| compound | symmetry | theory | result |
|---|---|---|---|
| PaYBa2O6 | Fm-3m, No. 225 | r²SCAN+rVV10 | D_calc 6.80 g cm⁻³; signed distance to the hull of all other phases (positive above) 36 meV/atom; crystal binding energy relative to isolated atoms 6.94 eV/atom |
| AgRb3Cs2Sb2 | R-3m, No. 166 | r²SCAN+rVV10 | D_calc 4.34 g cm⁻³; signed distance to the hull of all other phases (positive above) -2 meV/atom; crystal binding energy relative to isolated atoms 2.14 eV/atom |
| TaOCl2 | C2/m, No. 12 | r²SCAN+D4 | D_calc 5.46 g cm⁻³; signed distance to the hull of all other phases (positive above) -11 meV/atom |
| LaBiO2Se | P4/mmm | r²SCAN+rVV10 | D_calc 7.86 g cm⁻³; crystal binding energy relative to isolated atoms 5.28 eV/atom |